DFT results

When a surface Hf atom (bonded to 5 F and 2 O, and to N of the adsorbate; 1.1 Å below the adsorbate-free surface's top heavy atom) beside intact adsorbed Zr(NMe2)4 on F-terminated m-HfO₂(-111) (18.3 F nm⁻²) (areal coverage of 0.76 per square nanometer) is calculated with PBEsol ΔSCF on r2SCAN+rVV10 geometries (remark: its lab check passed, but had no case like this; the surface is metastable, as it has a lower form; a bond of the surface opens; less sure for a transition metal in a compound), the core-level Hf 4f7/2 binding-energy shift (relative to the substrate's own line) is 1.25 eV.